formula	symmetry	system	method	result
Tl2CuMnCl6	C2/m	parallel spins	GGA-PBEsol	magnetization M 0.4 Bohr magnetons per atom
C3H7NO2Te	P2_12_12_1	-	r2SCAN+D3(BJ)	average volume per atom 10 Å3/atom